crystal	space group	system	method	elastic Debye temperature [K]
PtCu5	P2/m	-	PBEsol	341.4
Rh-Ag-Cu compound RhAgCu₂	Pmm2	-	PBEsol	324.0
In₂Al₃AsSb₄	R3m	-	r2SCAN	262.9
Sr-Li-Pd compound SrLi₂Pd	Cmcm	-	PBEsol	221.7
CrGa	P4/nmm	-	r2SCAN	475.2
Y-Pt-Zn compound Y₂PtZn	P4/mmm	-	r2SCAN	258.0
SiGe₇	P4̄m2	-	PBEsol	372.5
RbSbTe₂	R3m	-	vdW-DF2	158.1
NbIr2Co	P4/mmm	-	r2SCAN	466.4
copper titanium telluride (CuTi₂Te₄)	C2/m	-	r2SCAN	236.5
Pt3Ag5	Cmmm	-	PBEsol	237.4
Mg-Sc-Ag compound MgScAg₂	P4/mmm	on the lattice of MgYAg2	PBEsol	245.3